Calculated properties

Al3MgLiP4 (space group Pmn21) / DFT-r2SCAN / ΔE_f -0.73 eV/atom